crystal; symmetry; method; result
Mn3Ni20P6; Fm-3m, no. 225; GGA-PBE; formation energy -0.39 eV per atom
TiGeO4; F-43m, no. 216; PBE0; calculated bandgap 6.64 eV